Calculated properties

## Si(OEt)4 adsorbed on bare anatase TiO2(101), coverage 0.52 per nm², intact
r2SCAN+rVV10 results
remark: at best metastable, as a reacted form is lower in r2SCAN+rVV10
surface deformation energy: 0.38 eV
adsorbate contribution to the deformation energy: 0.42 eV
adsorbate-surface interaction energy E$_{int}$ at the adsorbed geometry: -2.55 eV
nonlocal correlation contribution to the adsorption energy (dispersion): -0.75 eV

## adsorbed COS on clean Pnma NiSi(010), with b the shortest cell edge, molecularly adsorbed at 0.89 per nm²
r2SCAN+rVV10 results
remark: the thin slab distorts; the surface is metastable, as it has a lower form
surface deformation energy: 0.30 eV
adsorbate contribution to the deformation energy: 3.52 eV
adsorbate-surface interaction energy E$_{int}$ at the adsorbed geometry: -5.65 eV
nonlocal correlation contribution to the adsorption energy (dispersion): -0.32 eV
adsorption ΔZPE: 0.01 eV
maximum harmonic frequency of the adsorbate: 1143 cm⁻¹

## NO on unpassivated, bare Ru(0001), molecularly adsorbed at 0.99 per nm²
r2SCAN+rVV10 results
surface deformation energy: 0.21 eV
adsorbate contribution to the deformation energy: 0.24 eV
adsorbate-surface interaction energy E$_{int}$ at the adsorbed geometry: -3.32 eV
nonlocal correlation contribution to the adsorption energy (dispersion): -0.18 eV
adsorption ΔZPE: 0.06 eV
maximum harmonic frequency of the adsorbate: 1433 cm⁻¹

## P(OMe)3 adsorbed on bare Cu(111), coverage 1.14 per nm², intact
r2SCAN+rVV10 results
surface deformation energy: 0.05 eV
adsorbate contribution to the deformation energy: 0.09 eV
adsorbate-surface interaction energy E$_{int}$ at the adsorbed geometry: -1.89 eV
nonlocal correlation contribution to the adsorption energy (dispersion): -0.58 eV

## MoO$_2$Cl$_2$ adsorbed on diamond(100)-(2×1) with one H on each dimer atom, molecularly adsorbed at 0.99 per nm²
r2SCAN+rVV10 results
surface deformation energy: 0.00 eV
adsorbate contribution to the deformation energy: 0.00 eV
adsorbate-surface interaction energy E$_{int}$ at the adsorbed geometry: -0.38 eV
nonlocal correlation contribution to the adsorption energy (dispersion): -0.30 eV
adsorption ΔZPE: 0.01 eV
maximum harmonic frequency of the adsorbate: 1030 cm⁻¹

## MeNH2 adsorbed on bare CoSi2(111), ending in a Si-Co-Si trilayer, molecularly adsorbed at 0.91 per nm²
r2SCAN+rVV10 results
surface deformation energy: 0.06 eV
adsorbate contribution to the deformation energy: 0.04 eV
adsorbate-surface interaction energy E$_{int}$ at the adsorbed geometry: -1.58 eV
nonlocal correlation contribution to the adsorption energy (dispersion): -0.24 eV

## aniline adsorbed on amorphous HfO2 with 6.7 F per nm², molecularly adsorbed at 0.84 per nm²
r2SCAN+rVV10 results
remark: one small patch, and a learned potential made the glass; the surface is metastable, as it has a lower form
surface deformation energy: 0.44 eV
adsorbate contribution to the deformation energy: 0.07 eV
adsorbate-surface interaction energy E$_{int}$ at the adsorbed geometry: -2.14 eV
nonlocal correlation contribution to the adsorption energy (dispersion): -0.55 eV

## atomic F adsorbed on α-cristobalite SiO2(101) with 4.9 Si-H per nm², θ = 0.61 nm⁻²
r2SCAN+rVV10 results
remark: at best metastable, as a reacted form is lower in r2SCAN+rVV10; a bond of the surface opens
surface deformation energy: 6.45 eV
adsorbate-surface interaction energy E$_{int}$ at the adsorbed geometry: -7.39 eV
nonlocal correlation contribution to the adsorption energy (dispersion): -0.01 eV
adsorption ΔZPE: 0.07 eV
maximum harmonic frequency of the adsorbate: 909 cm⁻¹

## ZnEt2 adsorbed on hydroxylated hexagonal La2O3(0001), with 10.0 OH per nm², molecularly adsorbed at 0.83 per nm²
r2SCAN+rVV10 results
remark: one of several forms of this termination; the surface is metastable, as it has a lower form
surface deformation energy: 0.54 eV
adsorbate contribution to the deformation energy: 0.71 eV
adsorbate-surface interaction energy E$_{int}$ at the adsorbed geometry: -2.53 eV
nonlocal correlation contribution to the adsorption energy (dispersion): -0.49 eV

## hexafluoroacetylacetone (enol) adsorbed on bare W(110), coverage 0.88 per nm², intact
r2SCAN+rVV10 results
surface deformation energy: 0.37 eV
adsorbate contribution to the deformation energy: 3.45 eV
adsorbate-surface interaction energy E$_{int}$ at the adsorbed geometry: -7.57 eV
nonlocal correlation contribution to the adsorption energy (dispersion): -0.87 eV

## AlCl3 on CH3-terminated Si(111), all top-layer Si dangling bonds capped by CH3, molecular adsorption, coverage 0.87 nm⁻²
r2SCAN+rVV10 results
surface deformation energy: 0.10 eV
adsorbate contribution to the deformation energy: 0.27 eV
adsorbate-surface interaction energy E$_{int}$ at the adsorbed geometry: -0.97 eV
nonlocal correlation contribution to the adsorption energy (dispersion): -0.28 eV
adsorption ΔZPE: 0.02 eV
maximum harmonic frequency of the adsorbate: 577 cm⁻¹

## SiH2(NHtBu)2 adsorbed on fluorinated α-Al2O3(0001), with 15.3 bridging F per nm², molecularly adsorbed at 0.73 per nm²
r2SCAN+rVV10 results
surface deformation energy: 0.00 eV
adsorbate contribution to the deformation energy: 0.02 eV
adsorbate-surface interaction energy E$_{int}$ at the adsorbed geometry: -0.56 eV
nonlocal correlation contribution to the adsorption energy (dispersion): -0.46 eV